Simulation summary

Task: estimate the DFT (PBEsol) result for D022 titanium trialuminide (ε_biax = +1.5% in the (001) plane) (remark: without LO-TO splitting).
Answer: top zone-centre optical mode 329 cm-1

Task: estimate the DFT (PBEsol) result for LiRbSe [P4/nmm].
Answer: average electron effective mass 0.25 m₀

Q: What does DFT (PBEsol) give for CuO2Rh [R-3m] (remark: without LO-TO splitting)?
A: The top zone-centre optical mode is 407 cm-1.

Task: estimate the DFT (PBEsol) result for Al2As2InP [I-4m2].
Answer: c13 54.80 GPa, c33 99.54 GPa, c44 45.97 GPa, Poisson's ratio (Hill) 0.284, empirical-model Hv 5.398 GPa and speed of sound (longitudinal, polycrystalline) 5.382 km s⁻¹

Task: estimate the DFT (PBEsol) result for AlB2-type magnesium diboride ((11-20) in-plane biaxial strain of -2.4%, no out-of-plane cell relaxation).
Answer: lowest ω_opt(Γ) (< 0 if imaginary) 364.4 cm-1, electron-phonon interaction constant lambda 0.549 and average distance an electron travels between collisions at room temperature 22.82 nm
Experimentally, unstrained MgB2 (P6/mmm) has an electron–phonon coupling constant of 0.9 (by McMillan's formula, from measured Tc and average phonon energy, mu* = 0.1 assumed).

Task: estimate the DFT (r2SCAN) result for beryllium fluoride [Fm-3m].
Answer: theoretical density 3.384 g/cm³, average nearest-neighbor distance ⟨d_NN⟩ 1.957 Å and d_min(Be–any atom) 1.957 Å
In the lab, BeF2 (amorphous, vitreous) shows a density of 2 g/cm³.

Task: estimate the PET-OMAD-S (machine-learned potential) result for anti-CdCl2-type Cs2O [R-3m] (at 4.5 GPa).
Answer: c44 2.31 GPa, Poisson's ratio (Hill) 0.396, speed of sound (longitudinal, polycrystalline) 2.637 km s⁻¹, aggregate shear-wave velocity V_S 1.095 km s⁻¹ and Debye characteristic temperature from elastic data 124.1 K

Task: estimate the DFT (r2SCAN) result for CaZn2As2 [P-3m1].
Answer: average electron effective mass 0.19 m₀

Task: estimate the PET-OMAD-S (machine-learned potential) result for alpha-tantalum hemicarbide [P-3m1] (under an applied pressure of 6 GPa) (remark: without LO-TO splitting).
Answer: top zone-centre optical mode 679 cm-1

Q: What does DFT (PBEsol) give for CMoZr [I41md]?
A: The theoretical density is 7.644 g/cm³, the average nearest-neighbor distance ⟨d_NN⟩ is 2.083 Å, the lattice parameter a is 4.426 Å, the length of lattice vector c is 8.836 Å and the average distance from the Zr site to its 3 nearest neighbors is 2.211 Å.

Task: estimate the PBE+D4 result for ordered In0.25Ga0.5Al0.25As [P-4m2] (lattice fixed to that of InGa2AlP4).
Answer: hole effective mass (harmonic mean over directions) 0.157 m₀

Task: estimate the DFT (r2SCAN) result for AgCu2Sn [P-6m2].
Answer: basal-plane resistivity scaling figure of merit (ρ_0λ) 8.026 10⁻¹⁶ Ω m² and ρ × λ parallel to the c axis 7.837 10⁻¹⁶ Ω m²

Task: estimate the DFT (r2SCAN) result for D022 niobium trialuminide (uniaxially strained by +2% along [110]).
Answer: lowest ω_opt(Γ) (< 0 if imaginary) 172.0 cm-1

Q: What does DFT (PBEsol) give for CuNb2Ru [I4/mmm]?
A: The cell volume per atom is 14.9 Å3/atom.

Q: What does GW (G0W0@PBE) give for zinc-blende ZnSe [F-43m] (ε_biax = +3% in the (110) plane)?
A: The theoretical E_g (direct) is 1.960 eV.
Experimentally, unstrained ZnSe (zincblende, F-43m) has a band gap of 2.82 eV (direct).

Task: estimate the DFT (r2SCAN) result for AlCuHf2 [Fm-3m] (remark: doubtful).
Answer: DOS within ~0.2 eV of E_F 0.359 states/eV per atom